{"compound": "As1 Ir1 Te1", "space_group": "P2₁3, cubic", "method": "r²SCAN", "√⟨u²⟩ per Cartesian component for Ir at 298 K [Å]": 0.052, "√⟨u²⟩ per Cartesian component for As at 298 K [Å]": 0.058, "√⟨u²⟩ per Cartesian component for Te at 298 K [Å]": 0.056}
{"compound": "Ag1 Al2 Au1 O4", "space_group": "P6̄m2, hexagonal", "method": "r²SCAN", "√⟨u²⟩ per Cartesian component for Ag at 298 K [Å]": 0.077, "√⟨u²⟩ per Cartesian component for Au at 298 K [Å]": 0.066, "√⟨u²⟩ per Cartesian component for Al at 298 K [Å]": 0.061, "√⟨u²⟩ per Cartesian component for O at 298 K [Å]": 0.066}
{"compound": "Ca2HfMoO6", "space_group": "P21/c", "method": "r2SCAN+U", "√⟨u²⟩ per Cartesian component for Ca at 298 K [Å]": 0.083, "√⟨u²⟩ per Cartesian component for Hf at 298 K [Å]": 0.056, "√⟨u²⟩ per Cartesian component for Mo at 298 K [Å]": 0.053, "√⟨u²⟩ per Cartesian component for O at 298 K [Å]": 0.081}
{"compound": "Ge1 Ni2 Zn3", "space_group": "Fd3̄m, cubic", "method": "r²SCAN", "√⟨u²⟩ per Cartesian component for Ni at 298 K [Å]": 0.079, "√⟨u²⟩ per Cartesian component for Zn at 298 K [Å]": 0.108, "√⟨u²⟩ per Cartesian component for Ge at 298 K [Å]": 0.081}
{"compound": "Be1 F4 K1 Li1", "space_group": "P6₃, hexagonal", "method": "r²SCAN", "√⟨u²⟩ per Cartesian component for K at 298 K [Å]": 0.144, "√⟨u²⟩ per Cartesian component for Li at 298 K [Å]": 0.131, "√⟨u²⟩ per Cartesian component for Be at 298 K [Å]": 0.116, "√⟨u²⟩ per Cartesian component for F at 298 K [Å]": 0.177}
{"compound": "Ca1 Fe1 O12 P3 Sn1", "space_group": "R3c, rhombohedral", "method": "r2SCAN+U", "√⟨u²⟩ per Cartesian component for Ca at 298 K [Å]": 0.104, "√⟨u²⟩ per Cartesian component for Fe at 298 K [Å]": 0.072, "√⟨u²⟩ per Cartesian component for Sn at 298 K [Å]": 0.065, "√⟨u²⟩ per Cartesian component for P at 298 K [Å]": 0.067, "√⟨u²⟩ per Cartesian component for O at 298 K [Å]": 0.110}
{"compound": "RbMnP", "space_group": "P4/nmm", "method": "r2SCAN+rVV10", "√⟨u²⟩ per Cartesian component for Rb at 298 K [Å]": 0.123, "√⟨u²⟩ per Cartesian component for Mn at 298 K [Å]": 0.097, "√⟨u²⟩ per Cartesian component for P at 298 K [Å]": 0.098}
{"compound": "Ge1 In3 O6", "space_group": "Cmc2₁, orthorhombic", "method": "r²SCAN", "√⟨u²⟩ per Cartesian component for In at 298 K [Å]": 0.077, "√⟨u²⟩ per Cartesian component for Ge at 298 K [Å]": 0.073, "√⟨u²⟩ per Cartesian component for O at 298 K [Å]": 0.096}
{"compound": "As2 Ca2 Mn1", "space_group": "Ibam, orthorhombic", "method": "r²SCAN", "√⟨u²⟩ per Cartesian component for Ca at 298 K [Å]": 0.108, "√⟨u²⟩ per Cartesian component for Mn at 298 K [Å]": 0.095, "√⟨u²⟩ per Cartesian component for As at 298 K [Å]": 0.099}
{"compound": "Mg5TeSe4", "space_group": "I-4m2", "method": "r2SCAN+rVV10", "√⟨u²⟩ per Cartesian component for Mg at 298 K [Å]": 0.126, "√⟨u²⟩ per Cartesian component for Te at 298 K [Å]": 0.122, "√⟨u²⟩ per Cartesian component for Se at 298 K [Å]": 0.115}
{"compound": "ZnCr2Se4", "space_group": "Fd-3m", "method": "r²SCAN", "√⟨u²⟩ per Cartesian component for Zn at 298 K [Å]": 0.096, "√⟨u²⟩ per Cartesian component for Cr at 298 K [Å]": 0.079, "√⟨u²⟩ per Cartesian component for Se at 298 K [Å]": 0.081}
{"compound": "Ge3 O12 Sb4", "space_group": "I4̄3d, cubic", "method": "r²SCAN", "√⟨u²⟩ per Cartesian component for Ge at 298 K [Å]": 0.079, "√⟨u²⟩ per Cartesian component for Sb at 298 K [Å]": 0.084, "√⟨u²⟩ per Cartesian component for O at 298 K [Å]": 0.111}